amorphous SiO2 with 4.1 OH/nm², reaction O-H* + HfCp(NMe2)3 → O-Hf(C5H5)(NMe2)2* + HNMe2 (HfCp(NMe2)3 = (cyclopentadienyl)tris(dimethylamido)hafnium) at a full inhibitor layer of butyltrihydroxysilane (bound by Si(nBu)(OH)3 + H* → SiC4H11O2* + H2O; 2.8 per nm²), A = 1.45 nm² per cell by r2SCAN+rVV10 (remark: an unconfirmed saddle; one patch of a glass that a learned potential made; the slab has a lower form) => interatomic distance between the reacting hydrogen and nitrogen atoms at the transition state 1.04 Å, interatomic distance between the reacting hafnium and oxygen atoms at the transition state 2.88 Å, interatomic distance between the reacting oxygen and hydrogen atoms at the transition state 1.76 Å, interatomic distance between the reacting hafnium and nitrogen atoms at the transition state 2.25 Å